First-principles data

Within band alignment (HSE06, as a correction to r2SCAN+rVV10), the (102) ordered ZnTe0.25Se0.5S0.25 surface (I-4) (against: TiO2) is found to have a HSE06 conduction band minimum of the most stable surface referenced to the rutile TiO2 CBM of 1.24 eV, a hole barrier Φ_h from rutile TiO2 at the HSE06 level of -2.21 eV and a limiting carrier injection barrier from rutile TiO2 (HSE06) of -2.21 eV.